compound, symmetry, theory, result
Nb4BTe5, C2/m, r2SCAN, nearest-neighbour bond length d(Nb–B) 2.20 Å; nearest-neighbour bond length d(Nb–Te) 2.76 Å
orthorhombic MoW2Nb3, Imma, r2SCAN, nearest-neighbour bond length d(Nb–Mo) 2.78 Å; nearest-neighbour bond length d(Nb–W) 2.79 Å
monoclinic C12H9N2O5PV, P2_1/m, r2SCAN+rVV10, nearest-neighbour bond length d(H–O) 0.99 Å; nearest-neighbour bond length d(H–C) 1.08 Å; nearest-neighbour bond length d(N–C) 1.32 Å; smallest carbon–carbon separation d_min 1.36 Å; nearest-neighbour bond length d(P–O) 1.52 Å; nearest-neighbour bond length d(V–O) 1.62 Å
monoclinic PuCrHgO6, C2/c, r2SCAN+U, nearest-neighbour bond length d(Cr–O) 1.94 Å; nearest-neighbour bond length d(Pu–O) 1.94 Å; nearest-neighbour bond length d(Hg–O) 2.03 Å
SrCaMgGa, F-43m, r2SCAN, nearest-neighbour bond length d(Ca–Mg) 3.37 Å; nearest-neighbour bond length d(Sr–Ga) 3.37 Å
Na3Mn2ZrSe6, C2/m, r2SCAN, nearest-neighbour bond length d(Mn–Se) 2.63 Å; nearest-neighbour bond length d(Zr–Se) 2.68 Å; nearest-neighbour bond length d(Na–Se) 2.96 Å
CaCu2Si, Cmcm, r2SCAN, nearest-neighbour bond length d(Cu–Si) 2.34 Å; nearest-neighbour bond length d(Ca–Si) 2.96 Å
orthorhombic InTiSc2, Ama2, r2SCAN, smallest titanium–titanium separation d_min 3.01 Å; nearest-neighbour bond length d(Sc–In) 3.06 Å; nearest-neighbour bond length d(Sc–Ti) 3.07 Å
RbNpCl6, P-31c, r2SCAN+rVV10, nearest-neighbour bond length d(Np–Cl) 2.52 Å; nearest-neighbour bond length d(Rb–Cl) 3.31 Å
orthorhombic ZnGdTlSe3, Cmcm, r2SCAN+rVV10, nearest-neighbour bond length d(Zn–Se) 2.43 Å; nearest-neighbour bond length d(Gd–Se) 2.88 Å; nearest-neighbour bond length d(Tl–Se) 3.34 Å
rhombohedral GaInCuO4, R3m, r2SCAN+U, nearest-neighbour bond length d(Ga–O) 1.90 Å; nearest-neighbour bond length d(Cu–O) 1.93 Å; nearest-neighbour bond length d(In–O) 2.18 Å
Ca2MnPt7P3, I-4m2, r2SCAN, nearest-neighbour bond length d(Pt–P) 2.28 Å; nearest-neighbour bond length d(Mn–Pt) 2.81 Å; smallest platinum–platinum separation d_min 2.81 Å; nearest-neighbour bond length d(Ca–P) 3.03 Å